DFT results

r²SCAN predicts that Fe4 Mo1 Ta1 [F-43m] has an EFG V_zz (Ta) of 0.00 ×10²¹ V/m², an EFG V_zz (Mo) of 0.00 ×10²¹ V/m², an EFG V_zz (Fe) of -3.66 ×10²¹ V/m² and an EFG asymmetry parameter η at the Fe site of 0.00.

r2SCAN+rVV10 gives Rb4 S12 Sr1 U3 [Im-3m] an EFG V_zz (Rb) of 0.98 ×10²¹ V/m², an EFG asymmetry parameter η at the Rb site of 0.00, an absolute value of the nuclear quadrupole coupling constant of rubidium of 3.15 MHz, a highest pure quadrupole resonance frequency of rubidium of 1.57 MHz and an EFG V_zz (Sr) of 0.00 ×10²¹ V/m².

r2SCAN+U predicts that Cu3 O12 Te2 Zn3 [I213] has an EFG V_zz (Cu) of -17.9 ×10²¹ V/m², an EFG asymmetry parameter η at the Cu site of 0.06, an absolute value of the nuclear quadrupole coupling constant of copper of 95.3 MHz, a highest pure quadrupole resonance frequency of copper of 47.7 MHz, an EFG V_zz (Zn) of 9.54 ×10²¹ V/m² and an EFG asymmetry parameter η at the Zn site of 0.09.

r²SCAN predicts that Al2 Co7 Sc3 [R-3m] has an EFG V_zz (Al) of -2.59 ×10²¹ V/m², an EFG asymmetry parameter η at the Al site of 0.00, an absolute value of the nuclear quadrupole coupling constant of aluminum of 9.18 MHz and a highest pure quadrupole resonance frequency of aluminum of 2.75 MHz.

r2SCAN+rVV10 predicts that Cs2Nb3O5Cl7 [C2/c] has an EFG V_zz (Cs) of -3.98 ×10²¹ V/m², an EFG asymmetry parameter η at the Cs site of 0.95, an absolute value of the nuclear quadrupole coupling constant of cesium of 0.330 MHz and a highest pure quadrupole resonance frequency of cesium of 0.064 MHz.

r²SCAN predicts that H5 Rb1 Si1 [Ima2] has an EFG V_zz (Rb) of 4.48 ×10²¹ V/m², an EFG asymmetry parameter η at the Rb site of 0.23, an absolute value of the nuclear quadrupole coupling constant of rubidium of 14.5 MHz, a highest pure quadrupole resonance frequency of rubidium of 7.29 MHz, an EFG V_zz (Si) of -1.92 ×10²¹ V/m² and an EFG asymmetry parameter η at the Si site of 0.78.

r2SCAN+U predicts that Cu2 F8 Gd1 Tl1 [I422] has an EFG V_zz (Tl) of 7.73 ×10²¹ V/m², an EFG asymmetry parameter η at the Tl site of 0.00, an EFG V_zz (Gd) of 6.23 ×10²¹ V/m², an EFG asymmetry parameter η at the Gd site of 0.00, an absolute value of the nuclear quadrupole coupling constant of gadolinium of 191 MHz and a highest pure quadrupole resonance frequency of gadolinium of 95.7 MHz.

r²SCAN gives Ba1 Ca1 Sn3 [Cmcm] an EFG V_zz (Ba) of -4.99 ×10²¹ V/m², an EFG asymmetry parameter η at the Ba site of 0.03, an absolute value of the nuclear quadrupole coupling constant of barium of 28.5 MHz, a highest pure quadrupole resonance frequency of barium of 14.2 MHz, an EFG V_zz (Ca) of 0.05 ×10²¹ V/m² and an EFG asymmetry parameter η at the Ca site of 0.99.

r²SCAN predicts that Cu1 La2 Si3 Zn4 [P-4m2] has an EFG V_zz (La) of -6.12 ×10²¹ V/m², an EFG asymmetry parameter η at the La site of 0.76, an absolute value of the nuclear quadrupole coupling constant of lanthanum of 30.5 MHz, a highest pure quadrupole resonance frequency of lanthanum of 6.13 MHz, an EFG V_zz (Cu) of -3.83 ×10²¹ V/m² and an EFG asymmetry parameter η at the Cu site of 0.00.

r²SCAN gives palladium monoselenide (PdSe) [P42/mmc] an EFG V_zz (Se) of 9.46 ×10²¹ V/m² and an EFG asymmetry parameter η at the Se site of 0.00.

r²SCAN predicts that VFePd14 [P4/mmm] has an EFG V_zz (V) of -1.06 ×10²¹ V/m², an EFG asymmetry parameter η at the V site of 0.00, an absolute value of the nuclear quadrupole coupling constant of vanadium of 1.33 MHz, a highest pure quadrupole resonance frequency of vanadium of 0.285 MHz, an EFG V_zz (Fe) of -2.09 ×10²¹ V/m² and an EFG asymmetry parameter η at the Fe site of 0.00.

r²SCAN gives Ta2NiRu5B2 [P4/mbm] an EFG V_zz (Ta) of 11.8 ×10²¹ V/m², an EFG asymmetry parameter η at the Ta site of 0.48, an absolute value of the nuclear quadrupole coupling constant of tantalum of 905 MHz, a highest pure quadrupole resonance frequency of tantalum of 189 MHz, an EFG V_zz (B) of 0.25 ×10²¹ V/m² and an EFG asymmetry parameter η at the B site of 0.81.

r²SCAN gives Ag1 Li2 O7 P2 [C2/c] an EFG V_zz (Li) of -0.07 ×10²¹ V/m², an EFG asymmetry parameter η at the Li site of 0.69, an absolute value of the nuclear quadrupole coupling constant of lithium of 0.067 MHz, a highest pure quadrupole resonance frequency of lithium of 0.036 MHz, an EFG V_zz (Ag) of 1.80 ×10²¹ V/m² and an EFG asymmetry parameter η at the Ag site of 0.10.

r2SCAN+rVV10 predicts that Ag1 As1 Cu2 Te4 [I-42m] has an EFG V_zz (Ag) of 2.26 ×10²¹ V/m², an EFG asymmetry parameter η at the Ag site of 0.00, an EFG V_zz (Cu) of -0.83 ×10²¹ V/m², an EFG asymmetry parameter η at the Cu site of 0.00, an absolute value of the nuclear quadrupole coupling constant of copper of 4.39 MHz and a highest pure quadrupole resonance frequency of copper of 2.20 MHz.

r²SCAN predicts that Cs2 O12 Ru3 U1 [R-3m] has an EFG V_zz (Cs) of -0.74 ×10²¹ V/m², an EFG asymmetry parameter η at the Cs site of 0.30, an absolute value of the nuclear quadrupole coupling constant of cesium of 0.062 MHz, a highest pure quadrupole resonance frequency of cesium of 0.013 MHz, an EFG V_zz (Ru) of -8.08 ×10²¹ V/m² and an EFG asymmetry parameter η at the Ru site of 0.49.

r²SCAN predicts that F8 Fr3 Pa1 [I4/mmm] has an EFG V_zz (Pa) of 0.164 ×10²¹ V/m², an EFG asymmetry parameter η at the Pa site of 0.00, an EFG V_zz (F) of 5.07 ×10²¹ V/m² and an EFG asymmetry parameter η at the F site of 0.04.

r²SCAN gives cubic perovskite RbZnF3 [Pm-3m] an EFG V_zz (Rb) of 0.00 ×10²¹ V/m², an EFG V_zz (Zn) of 0.00 ×10²¹ V/m², an EFG V_zz (F) of 10.1 ×10²¹ V/m² and an EFG asymmetry parameter η at the F site of 0.00.

r2SCAN+U gives Bi2 Cr1 Ni1 O6 [P21/c] an EFG V_zz (Bi) of -14.5 ×10²¹ V/m², an EFG asymmetry parameter η at the Bi site of 0.41, an absolute value of the nuclear quadrupole coupling constant of bismuth of 148 MHz, a highest pure quadrupole resonance frequency of bismuth of 24.3 MHz, an EFG V_zz (Ni) of -0.96 ×10²¹ V/m² and an EFG asymmetry parameter η at the Ni site of 0.15.

r²SCAN predicts that Rh1 Ta2 W1 [P4/mmm] has an EFG V_zz (Ta) of 3.65 ×10²¹ V/m², an EFG asymmetry parameter η at the Ta site of 0.00, an absolute value of the nuclear quadrupole coupling constant of tantalum of 280 MHz, a highest pure quadrupole resonance frequency of tantalum of 60.0 MHz, an EFG V_zz (W) of 12.6 ×10²¹ V/m² and an EFG asymmetry parameter η at the W site of 0.00.

r²SCAN predicts that Cu1 Ir1 O6 Sr1 [C2] has an EFG V_zz (Sr) of -3.94 ×10²¹ V/m², an EFG asymmetry parameter η at the Sr site of 0.76, an absolute value of the nuclear quadrupole coupling constant of strontium of 29.1 MHz, a highest pure quadrupole resonance frequency of strontium of 4.60 MHz, an EFG V_zz (Cu) of -15.2 ×10²¹ V/m² and an EFG asymmetry parameter η at the Cu site of 0.05.

r²SCAN predicts that Fe3Ir3Ga2 [Pmmm] has an EFG V_zz (Ga) of -2.93 ×10²¹ V/m², an EFG asymmetry parameter η at the Ga site of 0.69, an absolute value of the nuclear quadrupole coupling constant of gallium of 12.1 MHz and a highest pure quadrupole resonance frequency of gallium of 6.53 MHz.

r²SCAN predicts that Bi1 In2 O6 Sc1 [R3] has an EFG V_zz (Bi) of 13.3 ×10²¹ V/m², an EFG asymmetry parameter η at the Bi site of 0.00, an absolute value of the nuclear quadrupole coupling constant of bismuth of 136 MHz, a highest pure quadrupole resonance frequency of bismuth of 22.7 MHz, an EFG V_zz (Sc) of 1.43 ×10²¹ V/m² and an EFG asymmetry parameter η at the Sc site of 0.00.

r²SCAN gives Ca1 Ge1 Rh2 Si1 [I4mm] an EFG V_zz (Ca) of -2.00 ×10²¹ V/m², an EFG asymmetry parameter η at the Ca site of 0.00, an absolute value of the nuclear quadrupole coupling constant of calcium of 1.98 MHz, a highest pure quadrupole resonance frequency of calcium of 0.423 MHz, an EFG V_zz (Rh) of 0.60 ×10²¹ V/m² and an EFG asymmetry parameter η at the Rh site of 0.66.

r²SCAN predicts that Ba1 Ga2 Sc1 [P4/mmm] has an EFG V_zz (Ba) of -14.4 ×10²¹ V/m², an EFG asymmetry parameter η at the Ba site of 0.00, an absolute value of the nuclear quadrupole coupling constant of barium of 82.0 MHz, a highest pure quadrupole resonance frequency of barium of 41.0 MHz, an EFG V_zz (Sc) of 3.50 ×10²¹ V/m² and an EFG asymmetry parameter η at the Sc site of 0.00.

r²SCAN predicts that Ba1 Ga2 Ge1 Pd1 [I4mm] has an EFG V_zz (Ge) of -0.52 ×10²¹ V/m², an EFG asymmetry parameter η at the Ge site of 0.00, an absolute value of the nuclear quadrupole coupling constant of germanium of 2.46 MHz and a highest pure quadrupole resonance frequency of germanium of 0.410 MHz.

r2SCAN+U gives F6 K1 Pu1 Rb2 [C2/m] an EFG V_zz (Rb) of -3.57 ×10²¹ V/m², an EFG asymmetry parameter η at the Rb site of 0.66, an absolute value of the nuclear quadrupole coupling constant of rubidium of 11.5 MHz, a highest pure quadrupole resonance frequency of rubidium of 6.16 MHz, an EFG V_zz (K) of -1.04 ×10²¹ V/m² and an EFG asymmetry parameter η at the K site of 0.30.

r²SCAN predicts that Br1 H2 N3 Sr6 [P-3m1] has an EFG V_zz (H) of 0.02 ×10²¹ V/m², an EFG asymmetry parameter η at the H site of 0.00, an absolute value of the nuclear quadrupole coupling constant of hydrogen of 0.0014 MHz, a highest pure quadrupole resonance frequency of hydrogen of 0.001 MHz, an EFG V_zz (Br) of 8.50 ×10²¹ V/m² and an EFG asymmetry parameter η at the Br site of 0.00.

r2SCAN+rVV10 predicts that SrRh4Bi12 [Im-3] has an EFG V_zz (Sr) of 0.00 ×10²¹ V/m², an EFG V_zz (Bi) of -30.0 ×10²¹ V/m², an EFG asymmetry parameter η at the Bi site of 0.22, an absolute value of the nuclear quadrupole coupling constant of bismuth of 306 MHz and a highest pure quadrupole resonance frequency of bismuth of 50.8 MHz.

r²SCAN predicts that Pd13B2 [P-1] has an EFG V_zz (B) of 0.21 ×10²¹ V/m², an EFG asymmetry parameter η at the B site of 0.58, an absolute value of the nuclear quadrupole coupling constant of boron of 0.208 MHz and a highest pure quadrupole resonance frequency of boron of 0.110 MHz.

r2SCAN+rVV10 predicts that Nb2 Rh1 Se6 [C2/m] has an EFG V_zz (Rh) of 6.44 ×10²¹ V/m², an EFG asymmetry parameter η at the Rh site of 0.54, an EFG V_zz (Nb) of 2.68 ×10²¹ V/m², an EFG asymmetry parameter η at the Nb site of 0.61, an absolute value of the nuclear quadrupole coupling constant of niobium of 20.7 MHz and a highest pure quadrupole resonance frequency of niobium of 3.35 MHz.

r²SCAN predicts that Ag2 Ba4 Zn1 [I4/mmm] has an EFG V_zz (Zn) of -0.91 ×10²¹ V/m², an EFG asymmetry parameter η at the Zn site of 0.00, an absolute value of the nuclear quadrupole coupling constant of zinc of 2.68 MHz and a highest pure quadrupole resonance frequency of zinc of 0.805 MHz.

r²SCAN predicts that La2Co2Rh3B4 [Fmmm] has an EFG V_zz (La) of -22.3 ×10²¹ V/m², an EFG asymmetry parameter η at the La site of 0.86, an absolute value of the nuclear quadrupole coupling constant of lanthanum of 111 MHz, a highest pure quadrupole resonance frequency of lanthanum of 22.0 MHz, an EFG V_zz (Co) of -2.17 ×10²¹ V/m² and an EFG asymmetry parameter η at the Co site of 0.43.